Formula, Symmetry, System, Theory, Remark, Highest phonon wavenumber at q = 0 (without LO–TO splitting) [1/cm]
δ-Al3Ni2, P-3m1, "-3% uniaxial strain along [11-20], other dimensions held", MACE-MPA-0 (machine-learned potential), without LO-TO splitting, 383
KAgSe, P63/mmc, -, r²SCAN, without LO-TO splitting, 154
tetragonal HfN₃NbTi, I4mm, -, SevenNet-0 (machine-learned potential), without LO-TO splitting, 631
tetragonal AuMgZn₂, P4/mmm, -, r²SCAN, without LO-TO splitting, 268
VTiCN, R3m, at 5 GPa, r²SCAN, without LO-TO splitting, 731
B20 GeRu, -, -, HSE, without LO-TO splitting, 308
SrPdAl3, I4mm, +2.25% shear strain between [001] and [110], GGA-PBEsol, without LO-TO splitting, 312
tetragonal Hg₃SSe₂, I4̄m2, -, Stillinger-Weber (force field), without LO-TO splitting, 337
monoclinic Br₄K₂Sn, C2/m, -, r²SCAN, without LO-TO splitting, 137
orthorhombic HfMgN₂, Pnma, -, r²SCAN, without LO-TO splitting, 761
D019 Fe3Sn, P63/mmc, -1% uniaxial strain along [1-100], r²SCAN, without LO-TO splitting, 266
trigonal BaMg₅P₄, P3̄m1, -, GGA-PBEsol, without LO-TO splitting, 344